Crystal  Theory  Remark  Atomic adsorption energy with respect to the isolated atom (negative means binding) [eV]
a single Au adatom on bare monoclinic HfO2(-111)  r2SCAN+rVV10  this method missed its lab check on metal adatoms  -1.490
single Co adatom on the Mo(110) surface alloy with 25 at.% Ag in the outermost layer  DFT (PBEsol)  the same calculation in r2SCAN+rVV10 missed its lab check on metal adatoms; functionals disagree on its spin; the added element's arrangement is assumed  -5.223